a slab model of the orthorhombic Pca21 ZrO2 (100) surface (free-standing, 6 cation layers) (polar along c, bare 1×2 cell, Hf-doped (1 Hf for Zr per 51 Å² cell), dopants in the innermost layers) was studied in LDA on r²SCAN+rVV10 geometries (remark: not checked against measurements; the doped film is only metastable), where its solution energy (taking up monoclinic HfO2 and giving off monoclinic ZrO2) equals 0.028 eV per Hf and its magnitude of the change on doping in the vacuum-level step equals 0.02 eV.